The 193Ir Mössbauer effect in Ga4Ir2LaRu (R-3m, #166) was studied in r²SCAN, where its Ir quadrupole splitting equals -0.19 mm/s, its electric field gradient Vzz at Ir equals -1.23 ×10²¹ V/m² and its EFG asymmetry parameter η at the Ir site equals 0.00.

Within HSE06+SOC, n-type carriers in BaCaO2 (Pnma, #62) is found to have an absolute Seebeck coefficient S(T = 600 K) at doping level N = 1e+18 cm⁻³ of -548 uV/K, an absolute Seebeck coefficient S(T = 600 K) at doping level N = 1e+19 cm⁻³ of -351 uV/K, an absolute Seebeck coefficient S(T = 600 K) at doping level N = 1e+20 cm⁻³ of -168 uV/K and an absolute Seebeck coefficient S(T = 600 K) at doping level N = 1e+21 cm⁻³ of -63 uV/K.

Within r²SCAN with HSE06 band edges, a Hf-on-Mg substitution in periclase (MgO) is found to have a trap level Et − Ev (2+/+) of 5.59 eV, a trap depth Ec − Et (2+/+) of 0.95 eV, a trap level Et − Ev (+/0) of 6.35 eV and a trap depth Ec − Et (+/0) of 0.19 eV.

Within r²SCAN, EuGe3Ir (I4mm, #107) is found to have a magnitude of e²qQ/h at the Ir site of 87.3 MHz and a max. NQR freq. (Ir) of 43.7 MHz.

AuFePt4 (P4/mmm, #123) was studied in r²SCAN+SOC, where its magneto-crystalline anisotropy energy density K_MCA equals 3.88 MJ/m³, its magnetic anisotropy ΔE equals 2.2 meV per magnetic atom, its μ₀H_K equals 18 T, its κ (magnetic hardness) equals 4.16 and its upper bound on (BH)_max equals 56 kJ/m³.

A W-on-Nb substitution in GaNbO6Sr2 (I4/m, #87) was studied in r²SCAN with HSE06 band edges (remark: further charges may be stable), where its free-to-bound emission linewidth at 300 K (hole capture in charge state 0) equals 0.70 eV.

A vacancy on the Si sublattice in Ca4F2O7Si2 (P2_1/c, #14) (Wyckoff position 4e at (0.23, 0.19, 0.63)) was studied in HSE06, where its trap level Et − Ev (3+/2+) equals 0.19 eV.

YbHgPb (P63/mmc) was studied in r²SCAN, where its electric field gradient Vzz at Hg equals 12.7 ×10²¹ V/m², its EFG asymmetry parameter η at the Hg site equals 0.00, its magnitude of e²qQ/h at the Hg site equals 119 MHz and its max. NQR freq. (Hg) equals 59.3 MHz.

Cl17PW6 (C2, #5) was studied in r²SCAN+U+rVV10, where its root-mean-square displacement of tungsten atoms along a at 298 K equals 0.113 Å, its rms vibrational amplitude of W in the b direction at 298 K equals 0.114 Å, its rms vibrational amplitude of tungsten in the c direction at 298 K equals 0.113 Å, its root-mean-square displacement of phosphorus atoms along a at 298 K equals 0.099 Å, its rms vibrational amplitude of P in the b direction at 298 K equals 0.107 Å and its rms vibrational amplitude of phosphorus in the c direction at 298 K equals 0.107 Å.

Cl14Co3Rb6 (P1, #1) was studied in r²SCAN+U+rVV10, where its formation energy from the elements equals -1.57 eV atom⁻¹.

CrIr2Ni2 (Immm, #71) was studied in r²SCAN+SOC, where its orbital magnetic moment of nickel with spins along c equals 0.022 μ_B, its Cr orbital moment for magnetization along [0.90 1 0] equals 0.057 μ_B, its Ni orbital moment for magnetization along [0.90 1 0] equals 0.033 μ_B and its Ir orbital moment for magnetization along [0.90 1 0] equals 0.029 μ_B.

amorphous Ti0.8Sc0.2O1.9 on InAs was studied in r²SCAN (remark: a learned potential made the glass; this method failed its lab check), where its insulator mass density ρ equals 3.449 g cm⁻³ and its optical dielectric constant of the insulator equals 4.668.

A Nb-on-Zr substitution in Hf3O8Zr (I-42m, #121) was studied in r²SCAN with HSE06 band edges, where its trap level Et − Ev (+/0) equals 4.17 eV, its trap depth Ec − Et (+/0) equals 1.99 eV and its trap depth Ec − Et (0/-) equals 1.56 eV.

A Mn-on-Ge substitution in α-GeTe (under the most favorable growth conditions for the defect) was studied in r²SCAN+rVV10 with HSE06 band edges, where its energy of defect formation with the Fermi level at the gap centre equals 0.38 eV.

An Al-on-Hf substitution in CaHfO7Ti2 (P-1, #2) (Wyckoff position 2i (0.5, 0.76, 0.97), at the chemical potential limit that most favours the defect) was studied in r²SCAN with HSE06 band edges, where its energy of defect formation with the Fermi level at the gap centre equals 1.14 eV.

K2NiF4-type Ba2O4Ru was studied in r²SCAN, where its Curie temperature (Tc) equals 120 K, its molecular-field ordering temperature equals 415 K and its magnon bandwidth W equals 368 meV.

Within r²SCAN+SOC, monoclinic As2Se3 (P2_1/c, #14) is found to have an intrinsic S at 900 K of 1 uV/K.

Within r²SCAN with HSE06 band edges, Y on Si's site in β-Si3N4 (P63/m) is found to have a trap level Et − Ev (0/-) of 0.98 eV and a trap depth Ec − Et (0/-) of 4.79 eV.

Al4AuPd3Y2 (P-4m2, #115) was studied in r²SCAN, where its electric field gradient Vzz at Au equals -2.16 ×10²¹ V/m², its EFG asymmetry parameter η at the Au site equals 0.00, its magnitude of e²qQ/h at the Au site equals 28.5 MHz and its max. NQR freq. (Au) equals 14.3 MHz.

C on O's site in TiO2-II (Pbcn) (in the growth that favours it most) was studied in r²SCAN with HSE06 band edges (remark: further charges may be stable), where its ΔEf(q = +2) with the Fermi energy at the VBM equals -1.79 eV.

C22H20Br2N4O6S2 (P-1, #2) was studied in r²SCAN+rVV10 shifted to the HSE06 gap, where its ideal PCE at 0.5 μm absorber thickness (direct transitions only) equals 1.1 %.

Within r²SCAN+SOC, Cr2CoIr (P4/mmm) is found to have an orbital magnetic moment of iridium with spins along c of 0.031 μ_B, an orbital contribution to the Cr magnetic moment with spins oriented along the a axis of 0.009 μ_B, an orbital contribution to the Co magnetic moment with spins oriented along the a axis of 0.068 μ_B and an orbital contribution to the Ir magnetic moment with spins oriented along the a axis of 0.034 μ_B.

Within r²SCAN+rVV10, P3121 IrGe4(0001) on R3m MoS2(0001) (remark: this method failed a lab check: work of separation) is found to have a work of separation per unit area of 0.46 J/m².

K2O12P4Pb (I-4, #82) was studied in r²SCAN, where its single-axis rms displacement u_rms (K, 298 K) equals 0.156 Å, its single-axis rms displacement u_rms (Pb, 298 K) equals 0.105 Å, its single-axis rms displacement u_rms (P, 298 K) equals 0.097 Å and its single-axis rms displacement u_rms (O, 298 K) equals 0.121 Å.

A neutral Co vacancy in monoclinic NiCo2Se4 (C2/m) (Co-rich) was studied in r²SCAN (remark: ends as Ni on Co's site, 4.4 Å from a vacancy of Ni), where its total magnetic moment change ΔM equals 1.6 μ_B.

CaNi2Pd (R-3m, #166) was studied in r²SCAN+SOC, where its orbital contribution to the Ni magnetic moment with spins oriented along the a axis equals 0.053 μ_B.

CeCl6HgK (P-31c, #163) was studied in r²SCAN+rVV10, where its magnitude of e²qQ/h at the Hg site equals 9.66 MHz and its max. NQR freq. (Hg) equals 4.83 MHz.

Within r²SCAN, NS3Sm3 (Pnma, #62) is found to have a convex hull distance ΔE_hull of 0.0 meV atom⁻¹.

I41md NbAs(001) on P-4m2 InGaAs2(100) [zincblende (110)] was studied in r²SCAN+rVV10, where its interfacial dipole shift equals -0.32 eV.

Within r²SCAN, MgRhIr2 (Imm2) is found to have an electric field gradient Vzz at Ir of 7.19 ×10²¹ V/m², an EFG asymmetry parameter η at the Ir site of 0.82, a magnitude of e²qQ/h at the Ir site of 142 MHz and a max. NQR freq. (Ir) of 78.4 MHz.

TlGdS2 (R-3m) was studied in r²SCAN+rVV10, where its F_vib(200 K) equals -7 meV atom⁻¹.

Within r²SCAN with HSE06 band edges, an As-on-Nb substitution in trigonal LiNbO3 (under the most favorable growth conditions for the defect) is found to have an energy of defect formation with the Fermi level at the gap centre of 1.46 eV.